a free-standing (111) film of 2 cation layers cut from polar orthorhombic (Pca21) Hf0.5Zr0.5O2 (polar axis c, Hf and Zr in alternate planes, with 4 H2O taken up on each face per 45 Å² cell) was studied in HSE06 on r²SCAN+rVV10 geometries (remark: not checked against measurements; includes the effect of the field from its faces' net charge), where its surface excess energy per unit area relative to the parent crystal and gaseous H₂O at 0 K, averaged over both sides equals -0.190 J/m² and its relative energy ΔE taking the bulk m-phase (P21/c) and isolated H₂O at 0 K as zero equals -68.2 meV per cation.
Within LDA on r²SCAN+rVV10 geometries, a Pca2_1 ZrO₂ (111) slab in vacuum (5 cation layers) (polarization along c, fluorine substituted for oxygen 2:1 on both surfaces, 1 O replaced per surface per 46 Å² cell) (remark: not checked against measurements; includes the effect of the field from its faces' net charge; it may have no barrier to the lower form; only metastable) is found to have a slab excess energy over the bulk crystal and isolated HF and H₂O at 0 K, divided by the combined area of both faces of 0.672 J/m², a relative energy ΔE with the bulk m-phase (P21/c) and isolated HF and H₂O at 0 K as reference states of 232.0 meV per cation and a formation energy of the F-substituted slab from the clean slab and HF with loss of H₂O, per O replaced by 2 F (negative if favourable) of -2.462 eV.
a Pca2_1 HfO₂ (011) slab in vacuum (12 cation layers) (polar axis [001], no adsorbates) was studied in r²SCAN+rVV10 (remark: not checked against measurements; includes the effect of the field from its faces' net charge; it may have no barrier to the lower form; only metastable), where its surface excess energy per unit area relative to the parent crystal, averaged over both sides equals 2.402 J/m², its ΔE vs. bulk monoclinic (P21/c) equals 508.8 meV per cation and its relative energy (vs. this slab's lowest-energy structure found) equals 86 meV per cation.